RbNa5 [P-3m1] | TPSS (remark: doubtful: it includes the strain energy of another functional's geometry) | mixing energy relative to Rb and Na in the Im-3m structure 33.89 meV atom⁻¹